Simulation summary

crystal	system	functional	remark	result
epitaxial Cu strained to the in-plane lattice of Fe(100)	-	PBEsol	the same calculation in r2SCAN+rVV10 missed its lab check on wetting	differential formation energy per atom of monolayer 1, unstrained bulk metal reference (wetting if negative) -0.19 eV; differential formation energy per atom of monolayer 2 (reference: unstrained bulk metal) 0.04 eV; differential formation energy per atom of monolayer 3 (reference: unstrained bulk metal) 0.02 eV; change in surface energy on adding the first monolayer, relative to the bulk metal -0.39 J/m^2; monolayer binding energy per adatom, relative to atoms in vacuum, for the first ML (> 0 if bound) 4.26 eV; overlayer-to-subsurface energy difference per atom, E$_{sub}$ − E$_{surf}$, for the first ML capped by one substrate layer 0.83 eV
Pca2₁ Hf$_{0.5}$Zr$_{0.5}$O$_{2}$ with 6.25% Y on cation sites and 3.12% F on anion sites	fully relaxed, one Hf$_{15}$Zr$_{15}$Y$_{2}$O$_{62}$F$_{2}$ SQS, uniform shift-across (SA) switching path through Pbcm, O passing through the cation planes	r²SCAN+rVV10	-	mean anion travel with respect to the cation sublattice 0.705 angstrom; average dynamical charge per anion along the switching path -1.96 e
interstitial cobalt within the layer of free-standing single-layer 2H-WSe$_{2}$	-	r²SCAN+rVV10	the same atoms are lower as another defect; not checked against measurements	E$_{f}$ (q = 0) vs. hcp Co 3.31 eV
P substituting for Al at the coincidence interface of RuAl(110) with Ti-terminated TiN(111)	substituting on the most open Al site, one solute atom per 1.64 nm², matched at 13:21 surface cells, rotated by 11.3°, TiN strained by 1.7% and -1.2%	r2SCAN	not checked against measurements; an idealized interface, with no sites tried inside the TiN	impurity segregation energy with respect to a substitutional lattice site in bulk RuAl (negative if bound) -0.05 eV
aminated m-HfO$_{2}$(001) with 3.8 bridging NH$_{2}$/nm² and 3.8 bridging OH/nm²	Cl atom (in ClMoO2; bonded to Mo; accepting an H bond from N) of the adsorbed product of the step N-H* + MoO2Cl2 → N-MoO2Cl* + HCl, areal coverage of 0.95 per square nanometer	HSE06 ΔSCF on r²SCAN+rVV10 geometries	not checked against measurements; the surface is metastable, as it has a lower form; the product may have lower forms	Cl 2p3/2 core-level shift (CLS) from the line of Cl bound to Mo in gas-phase MoO$_{2}$Cl$_{2}$ -3.60 eV
OH-terminated amorphous Al$_{2}$O$_{3}$ (7.2 OH nm⁻²)	reaction O-H* + WCl5 → O-WCl4* + HCl at a full inhibitor layer of bis(dimethylamino)dimethylsilane (bound by SiMe2(NMe2)2 + H* → SiC4H12N* + C2H7N; 1.8 per nm²), 1.11 nm² slab cell, gas phase at 10 Pa	transition-state theory on optB88-vdW//r²SCAN+rVV10	not checked against measurements; from a constrained structure, not a true saddle; one patch of a glass that a learned potential made; the slab has a lower form; the top may be a constrained point on the way into the layer; with estimated vibrations	log10(r$_{net}$ / s⁻¹) per site at 250 °C, competing reactions neglected 2.3; log10(r$_{net}$ / s⁻¹) per site at 400 °C, competing reactions neglected 1.6; log10(r$_{net}$ / s⁻¹) per site at 550 °C, competing reactions neglected 1.2
gaseous [Ge(OiPr)2]2	-	PBE0-D3(BJ)	-	dipole moment μ 0.00 D; energy of the highest-lying occupied molecular orbital -6.40 eV; calculated HOMO–LUMO gap 5.84 eV; ZPE 1035.2 kJ mol⁻¹; absolute entropy at 298 K (standard state) 699 J/(mol K); harmonic wavenumber of the most intense infrared absorption 581 1/cm
gaseous MoO2Cl(OtBu)	name: (tert-butoxo)chlorodioxomolybdenum	B2GP-PLYP-D3(BJ)//ωB97X-D3(BJ)	not checked against measurements	adiabatic ionisation potential (AIP) 10.01 eV; vertical electron affinity EA_v 0.54 eV; electron affinity E(optimized neutral) − E(optimized anion) 1.60 eV; anion vertical electron detachment energy (VEDE) 2.15 eV